Computed values

When K4LiFe3Cl14 (space group C2/m) is calculated with r2SCAN+U+rVV10, the mean atomic volume is 25.5 A^3/atom.

We ran r2SCAN+rVV10 on MgBeB4C4 (space group Cm) and found that its mean atomic volume is 8.6 A^3/atom.

We ran r²SCAN on TcSrO3 (space group No. 221) and found that its mean atomic volume is 12.4 A^3/atom.

When Pt2CrTiO6 (space group C2/m) is calculated with r2SCAN+U, the mean atomic volume is 10.8 A^3/atom.

When Re2W3B4C3 (space group No. 160) is calculated with r²SCAN, the mean atomic volume is 9.7 A^3/atom.

When Al5BiP4 (space group Pmm2) is calculated with r2SCAN+rVV10, the mean atomic volume is 21.6 A^3/atom.

We ran r2SCAN+rVV10 on SnBe4S4 (space group No. 109) and found that its mean atomic volume is 16.1 A^3/atom.

When In2NiCaO5 (space group No. 63) is calculated with r2SCAN+U, the mean atomic volume is 13.0 A^3/atom.

We ran r²SCAN on MnCsTe2 (space group No. 119) and found that its mean atomic volume is 38.0 A^3/atom.

We ran r²SCAN on Zr2GeO6 (space group P42/nmc) and found that its mean atomic volume is 12.3 A^3/atom.

We ran r2SCAN+rVV10 on Sb2B4O12C2 (space group No. 1) and found that its mean atomic volume is 12.5 A^3/atom.

When AlCu3O6 (space group No. 12) is calculated with r²SCAN, the mean atomic volume is 9.7 A^3/atom.